Computed values

Li6CrBr8 [I4/mmm] by r2SCAN+U shifted to the HSE06 gap -> no(589 nm) 1.84, real part of the refractive index for E ∥ c at 589 nm 1.82
La2Ni7 [P63/mmc] by DFT (r2SCAN) -> bulk resistivity times mean free path along the axis where the product is largest 42.9 ×10⁻¹⁶ Ω m², spin polarization of the current 4 %
YAg3 [Pmmn] by DFT (r2SCAN) -> average atomic basin volume of yttrium from Bader analysis 15.3 Å3, average atomic basin volume of silver from Bader analysis 21.7 Å3
SrNi4Al8 [I4/mmm] by DFT (r2SCAN) -> mean ε2 over 800–2500 nm (interband only, no Drude term) 39
K3Pu2O5F2 [I4/mmm] by DFT (r2SCAN) -> net magnetization 0.00 Bohr magnetons per atom
Ga2TiF6 [C2/m] by r2SCAN+U+rVV10 -> average QTAIM charge of Ga 0.91 e, average QTAIM charge of Ti 2.57 e, average QTAIM charge of F -0.73 e
Gd2HfO5 [C2/c] by DFT (r2SCAN) -> absolute local spin moment on Gd including SOC 6.79 μB
BaSnH2Cl8 [P-1] by r2SCAN+rVV10 -> H–Cl nearest-neighbor distance 1.34 Å, Sn–Cl nearest-neighbor distance 2.41 Å, Ba–Cl nearest-neighbor distance 3.05 Å
Ca2Pd3Sn [R-3m] by DFT (r2SCAN) -> modulus of rigidity 35.6 GPa, elastic modulus 94.5 GPa, Poisson ratio 0.33, ρ_calc 7.07 g/cm^3, hydrostatic bulk modulus 90.6 GPa, universal anisotropy index A^U 0.78
CdRuO4 [P2/c] by hybrid DFT (HSE06) -> maximum magnitude of the atomic-sphere moment μ(Ru) 0.88 μB, maximum magnitude of the atomic-sphere moment μ(O) 0.15 μB
Na4PuMo4O16 [I41/a] by hybrid DFT (HSE06) -> calculated minimum direct band gap 3.46 eV
Zr2PbC [P63/mmc] by DFT (r2SCAN) -> calculated band gap in the presence of spin-orbit coupling 0.00 eV
YCu2Sb2O4S2 [I4/mmm] by r2SCAN+rVV10 -> average atomic basin volume of yttrium from Bader analysis 11.7 Å3, average atomic basin volume of copper from Bader analysis 11.6 Å3, average atomic basin volume of antimony from Bader analysis 17.5 Å3, average atomic basin volume of oxygen from Bader analysis 12.7 Å3, average atomic basin volume of sulfur from Bader analysis 21.7 Å3
Mg3Ga11 [Immm] by DFT (r2SCAN) -> average QTAIM charge of Mg 1.53 e, average QTAIM charge of Ga -0.42 e
InAlP2 [P-4m2] by DFT (r2SCAN) -> me* in the ab plane 0.53 mₑ, c-axis electron effective mass 0.32 mₑ
Co3Si [Cmcm] by DFT (r2SCAN) -> saturation magnetisation μ_0M_s 0.95 T, spin polarization at EF -3 %